{"formula": "AuCuCd2Si2", "sg": "F222, #22", "xc": "AM05", "density of states within about 0.2 eV of the Fermi level [states/eV per atom]": 0.350}
{"formula": "SnPt2Se6", "case": "two-dimensional structure", "xc": "GGA-PBE", "electron affinity [eV]": 4.44}
{"formula": "high quartz (silicon dioxide)", "case": "+1.5% biaxial strain in the (0001) plane", "xc": "PBE0@PBE", "computed band gap [eV]": 8.17, "expt.": "unstrained SiO2 (amorphous, fused silica): band gap 9.0 eV (298 K)"}
{"formula": "GeSiO4", "sg": "Cmmm", "xc": "r²SCAN", "volume [Å³/atom]": 8.5}
{"formula": "palladium monosilicide", "sg": "Fm-3m, #225", "xc": "PET-OMAD-S (machine-learned potential)", "energy relative to the P213 structure [meV/atom]": 316.1}
{"formula": "MnFeGa", "sg": "P6_3/mmc, #194", "xc": "MACE-MPA-0 (machine-learned potential)", "bulk modulus [GPa]": 125}
{"formula": "WMoTe4", "sg": "P21/m", "case": "-3.6% uniaxial strain along [010], other dimensions held", "xc": "RPBE", "density of states within about 0.4 eV of the Fermi level [states/eV per atom]": 0.310}
{"formula": "ZrTiGe2Si2", "sg": "F222", "case": "+1.5% biaxial strain in the (001) plane, other dimensions held", "xc": "GGA-PBE", "density of states within about 0.2 eV of the Fermi level [states/eV per atom]": 0.363, "energy relative to the unstrained cell [meV/atom]": 6.071, "mean in-plane stress, positive in tension [GPa]": 3.964}
{"formula": "aluminium vanadate", "sg": "P-42_1m, #113", "case": "at 12 GPa", "xc": "GGA-PBEsol", "change in volume [%]": -6.154}
{"formula": "Ca3Ir2CrO9", "sg": "Cmcm, #63", "xc": "PBE+U", "formation energy [eV/atom]": -2.19}
{"formula": "MgZn3Se4", "sg": "P3m1, #156", "xc": "SevenNet-0 (machine-learned potential)", "lowest optical phonon at the zone centre (negative if imaginary) [cm⁻¹]": 40.40}
{"formula": "In6Al2P7As", "sg": "P3m1, #156", "xc": "r²SCAN", "mean electron effective mass [m_e]": 0.11}
{"formula": "GaB3N3As", "sg": "Pmm2, #25", "xc": "PBE+D3(BJ)", "volume [Å³/atom]": 12.1}
{"formula": "tungsten trisulphide", "sg": "P6/mmm, #191", "xc": "PET-MAD-S 1.6 (machine-learned potential)", "bulk modulus [GPa]": 84}
{"formula": "zinc aluminate", "case": "two-dimensional structure", "xc": "GGA-PBE", "computed band gap [eV]": 1.76}
{"formula": "YPb2NbO6", "sg": "P4/mmm, #123", "case": "on the lattice of ScPb2NbO6", "xc": "r²SCAN", "remark": "doubtful", "mean electron effective mass [m_e]": 0.48}
{"formula": "Ge2SSe", "sg": "R-3m, #166", "xc": "GGA-PBEsol", "density [g/cm³]": 5.258, "mean distance to the nearest neighbour [Å]": 2.716, "lattice constant a [Å]": 3.855, "lattice constant c [Å]": 37.73, "mean distance from the Ge site to its 6 nearest neighbours [Å]": 2.726}
{"formula": "K2PO3F", "sg": "Pnma", "case": "+1.2% uniaxial strain along [100]", "xc": "PET-OMat-S (machine-learned potential)", "energy relative to the unstrained cell [meV/atom]": 0.214, "uniaxial stress, positive in tension [GPa]": 0.326}
{"formula": "Mo2S3Se", "sg": "P3m1, #156", "xc": "LDA", "hole mass (harmonic mean over directions) [m_e]": 0.794}
{"formula": "CsRb2MnF5", "sg": "P4/mbm, #127", "xc": "r²SCAN", "net magnetic moment [μB/atom]": 0.56}
{"formula": "Mg2CdWTe6", "sg": "Fm-3m, #225", "xc": "GGA-PBEsol", "formation energy [eV/atom]": 0.40}
{"formula": "MgZnO2", "sg": "Pmn2_1, #31", "xc": "WC", "shear modulus (Hill average) [GPa]": 27.59, "Young's modulus (Hill average) [GPa]": 76.36}
{"formula": "HfTi2CN2", "sg": "P-3m1", "xc": "GGA-PBEsol", "density [g/cm³]": 8.467, "mean distance to the nearest neighbour [Å]": 2.161, "lattice constant a [Å]": 3.088, "lattice constant c [Å]": 7.465, "mean distance from the Ti site to its 6 nearest neighbours [Å]": 2.167}
{"formula": "CoPt2Fe", "sg": "Pmmm", "xc": "GGA-PBE", "formation energy [eV/atom]": -0.16}